First-principles data

formula & space group & case & method & remark & result \\
\hline
InGaZnO$_4$ & P2/m & $\mathrm{V_{O}}$, cations ordered, O site, first shell of 3 In + 1 Zn with mean distance 2.12 Å, m$_{tot}$ = 1 μB at q = +1 and 0 μB at q = 0, metastable (not lowest-energy) state at q = 0 & hybrid DFT (HSE06) & one charge is never the lowest (negative U); such values missed their lab check & lattice relaxation energy in charge state +1, starting from the relaxed structure of charge state 0 1.18 eV; lattice relaxation energy in charge state 0, starting from the relaxed structure of charge state +1 0.87 eV \\
monoclinic HfO2 & P21/c & interstitial Mo, charge +3, spin 1/2, about C1 symmetry, nucleus: Mo with 7 O at 2.03 to 2.29 Å and 1 Hf at 2.50 Å, part of the defect and with the most spin & PBEsol on HSE06 geometries & transition-metal guests' couplings missed their lab check; the orbital term is left out, and may be large & isotropic ⁹⁵Mo hyperfine coupling a 24.3 MHz; axial ⁹⁵Mo hyperfine coupling b (A∥ = a + 2b) -25.1 MHz \\
Cl bulk diffusion in W (bcc) & - & - & RPBE & the same calculation in r2SCAN missed its lab check & sum of migration energy and any defect formation energy 3.87 eV \\
clean Si0.75Ge0.25(001)-2×1 & - & band of the antisymmetric Si-H stretch of SiH2 bonded to Si (one mode per cell) at the reacting site after the step Si2H6(g) → Si2H5* + H* (at the two atoms of one dimer (bare Si and bare Si)), 2.4 nm² supercell & rev-vdW-DF2 & the product may have lower forms & harmonic wavenumber 2143 cm-1 \\
C & Fd$\bar{3}$m & $\mathrm{Mg_{C}}$, charge state +1, 3 unpaired electrons, free-carrier scattering neglected, defect concentration 1 × 10²⁰ cm⁻³ & HSE06 (partly with r2SCAN force constants) + T-matrix and Boltzmann transport & the same calculation in r2SCAN missed its lab check on dopants that give free carriers; leaves out scattering by the defect's spin or reorientation; from a small supercell, whose images affect the defect strongly & lattice contribution to thermal conductivity at 300 K including boundary scattering with L$_b$ = 20 nm 63.9 W/mK; lattice contribution to thermal conductivity at 300 K including boundary scattering with L$_b$ = 100 nm 177 W/mK; lattice contribution to thermal conductivity at 300 K including boundary scattering with L$_b$ = 1000 nm 357 W/mK \\
α-quartz GeO2 & P3121 & F on O's site, in its lowest form at each charge & hybrid DFT (HSE06) & not checked against measurements & trap level E$_t$ − E$_v$ (+1/−1) 4.26 eV; rate of change with pressure of E$_T$ − E$_V$ for the (+1/-1) level 7 meV/GPa; ∂(E$_{CBM}$ − ε(+1/-1))/∂P 49 meV/GPa \\
bare anatase TiO2(101) & - & ordered monolayer of the thiol C12H23F3S (R-SH → RS* + H*, R = 12,12,12-trifluorododecyl, H* on a surface anion) & rev-vdW-DF2 & this kind of calculation missed its lab check; at one density or more, protons moved, so the layer isn't quite the equation's product & packing density with the lowest energy per molecule among 2.58, 3.45 and 3.88 2.58 molecules/nm² \\
aqueous conversion of [Ge(C6H4O2)2(H2O)2] (octahedral, singlet, ligand bound by 4 phenolic O) to [Ge(C6H4O2)(C6H5O2)(OH)(H2O)2] (octahedral, singlet, ligand bound by 3 phenolic O, protonated at phenolic O) & - & balanced by liquid water; ligand, in any protonation state: catecholate & ωB97M-V/SMD//B3LYP-D4 with 12 explicit outer waters and a learned potential's vibrations & not checked against measurements; unsure by about 10 kJ/mol & change in standard Gibbs free energy at 25 °C 43.0 kJ/mol \\
AgMo$_6$Se$_8$ & R$\bar{3}$ & cell and coordinates from the r²SCAN meta-GGA & DFT (PBEsol) & - & (ρ₀λ)_a, constant mean free path 36.8 ×10⁻¹⁶ Ω m²; ρ₀λ product along c (constant mean free path approximation) 39.1 ×10⁻¹⁶ Ω m²; ρ×λ figure of merit (constant mean free path, from the isotropic average of the conductivity tensor) 37.5 ×10⁻¹⁶ Ω m² \\
aqueous cleavage of the B-N bond of B(OH)2-NHB(NH2)2 (a cluster model of boron nitride) by F⁻ & - & 1 M etchant, 3 more waters treated explicitly, associative channel & B3LYP-D4/C-PCM & this method missed its lab check & free-energy increase ΔG at 25 °C between the two states identified by ωB97M-V as setting the barrier 82.6 kJ/mol \\
AuMe3(PMe3) adsorbed on hydroxylated α-Al2O3(0001), with 15.3 bridging OH per nm² & - & coverage 0.73 per nm², intact & HSE06-D3//r2SCAN+rVV10 & not checked against measurements & adsorption energy, defined as E(adsorbate/surface) − E(surface) − E(free adsorbate) -1.27 eV \\
monoclinic (P21/c) ZrO2 with Ce on 12.5% of the cation sites, with the dopants filling adjacent cation planes in turn, normal to the polar phase's c axis & - & stress-free, Zr28Ce4O64 cell & DFT (r2SCAN) & - & ε$_r$^S (static, mean) 21.9; lowest principal static dielectric constant at constant strain 18.5; middle principal static relative permittivity at fixed strain 22.7; largest principal low-frequency dielectric constant, clamped (fixed strain) 24.4 \\
CH2N adsorbed on Si-terminated C54-TiSi2(111) & - & - & rev-vdW-DF2 & this method missed its lab check & ΔE$_f$ (vs. CH$_4$(g), NH$_3$(g), H$_2$(g)) 1.15 eV \\
an adlayer of NO on Si-terminated hexagonal MoSi2(10-11) & - & 1.07 nm² cell & optB88-vdW//rev-vdW-DF2 & not checked against measurements; the surface itself rearranges & average binding energy per adsorbate at 8.4 per nm², with negative meaning bound -1.92 eV \\
a-SiO$_2$ (4.1 OH/nm²) & - & F atom (in F5W; bonded to W; one of 5 alike) of reacted WF6 (split into F5W (on O) and F (on Si)), 0.69 nm⁻² coverage & r2SCAN ΔSCF on r2SCAN+rVV10 geometries & its lab check passed, but had no case like this; one small patch, and a learned potential made the glass; the surface is metastable, as it has a lower form; other products may be lower; less sure, as electrons probably drifted into a level that the hole pulls down & F 1s binding energy (referenced to the vacuum level of the adsorbate-free surface, calibrated to one measured line) 692.14 eV \\
one aluminum atom incorporated on the silicon sublattice of CoSi at 3.0 Å below the Co/Si-terminated (100) face & - & - & RPBE on rescaled rev-vdW-DF2 geometries & the same calculation in rev-vdW-DF2 missed its lab check on pure metals & ΔE$_{seg}$ (this site minus the equivalent site at 4.4 Å depth) 0.02 eV \\
freestanding (100)-oriented antipolar Pbca ZrO$_2$ thin film with a thickness of 6 cation layers & - & planes indexed using lattice constants 10.1, 5.3, 5.1 Å, after adsorption of 2 H$_2$O on each face of the 27 Å² cell & r2SCAN+rVV10 & not checked against measurements & excess energy over the bulk monoclinic (P21/c) polymorph and free H$_2$O molecules at 0 K -4.2 meV per cation; polymorph energy of the bulk from which the slab was cut, measured from the monoclinic (P21/c) bulk 21.0 meV per cation \\
isolated Ru adatom on Ru(0001) with in-surface Sn at a concentration of 1/4 ML & - & - & transition-state theory on r2SCAN+rVV10 with PBEsol's prefactor & not checked against measurements; functionals disagree on its spin; the slab's magnetism may be an artefact; the added element's arrangement is assumed & k$_{hop}$ per path along the easiest direction (T = 25 °C) 0.010 s⁻¹; k$_{hop}$ per path along the easiest direction (T = 100 °C) 8.0 s⁻¹; k$_{hop}$ per path along the easiest direction (T = 250 °C) 16000 s⁻¹; k$_{hop}$ per path along the easiest direction (T = 400 °C) 1.1e+06 s⁻¹ \\
amorphous Si3N4 with 4.3 NH2 and 4.3 NH per nm² & - & reaction N-H* + IiPr → N* and (IiPr·H)* (IiPr = 1,3-diisopropylimidazol-2-ylidene), 2.33 nm² cell & r2SCAN+rVV10 & one patch of a glass that a learned potential made; the slab has a lower form & H–C separation at the saddle point for the bond that forms 1.35 Å; d$_{TS}$(N–H) of the bond cleaved in the reaction 1.39 Å; lower limit on the imaginary-mode wavenumber at the TS 1122 cm-1; zero-point energy of the transition state less that of the separated reactants -0.05 eV \\
wurtzite Al0.67Sc0.33N with Zn on 2.08% of the cation sites and Hf on 2.08% of the cation sites & - & stress-free, one quasi-random Al30Sc16HfZnN48 cell & DFT (LDA) & not checked against measurements & unit-cell edge length a 3.261 Å; unit-cell parameter c 4.915 Å \\
amorphous Ga-Zn oxide (Ga:Zn = 1:5) & - & O atom (bonded to 1 Ga and 2 Zn; 3.91 Å from the defect) at an O vacancy (charge 0; the missing O was bonded to 1 Ga and 2 Zn; nearest metals Ga at 1.6 Å, Zn at 1.6 Å, Zn at 1.7 Å, Zn at 3.2 Å and Ga at 3.3 Å) & DFT (r2SCAN) & not checked against measurements; a learned potential made the glass; with the core hole its sign may differ & initial-state chemical shift of the O 1s binding energy from its mean in the defect-free film 0.06 eV; change in the atom's initial-state O 1s binding energy on introducing the defect 0.03 eV \\
wurtzite-structure AlN with 4.17% of its cation sites occupied by Gd & - & unstressed, one Al$_{46}$Gd$_2$N$_{48}$ SQS, uniform polarity inversion across the flat-layer hexagonal state & r2SCAN+rVV10 & this method missed its lab check; real films switch at far lower fields & forward-switching intrinsic E$_c$, from the steepest gradient of the energy–polarization path 31.1 MV/cm; ideal coercive field from the steepest point of the switching energy profile, backward 31.1 MV/cm \\
a-InGaZnO (In:Ga:Zn = 1:3:6) & - & O atom (neighbours Zn at 1.92 Å (which has 4 O), Zn at 1.98 Å (4 O), In at 2.03 Å (5 O)), quenched structure 4 without defects, reorganized into a lower-energy form, spectrum broadened by 1 eV, energy scale aligned using the measured ZnO peak & r2SCAN with half a core hole & not checked against measurements; a learned potential made the glass & O K-edge XAS peak cross-section (1st of 5 peaks) 0.75 Mb; O K-edge absorption cross section at the 2nd of 5 peaks 0.98 Mb; O K-edge NEXAFS cross section at the 3rd of 5 maxima 0.98 Mb; O K-edge NEXAFS peak height (absolute cross section, 4th of 5 peaks) 0.54 Mb; O K-edge NEXAFS peak height (absolute cross section, 5th of 5 peaks) 0.45 Mb \\
β-Ga$_2$O$_3$ (C2/m) with substitutional Ti_Ga at a concentration of 3.2×10²¹ cm⁻³ (8.33% of Ga sites) & - & periodically repeated neutral dopants, site with 6 O neighbors, r2SCAN lattice constants of the pristine host, no SOC & HSE06 on r2SCAN geometries & not checked against measurements & mean energy of the majority-spin Ti d level in the conduction band (above the valence band edge) 6.32 eV; bottom of the majority-spin Ti d level in the conduction band (above the valence band edge) 6.07 eV; top of the majority-spin Ti d level in the conduction band (above the valence band edge) 6.62 eV; filling of the majority-spin Ti d level in the conduction band 0.0 %; share on Ti of the majority-spin Ti d level in the conduction band 79 % \\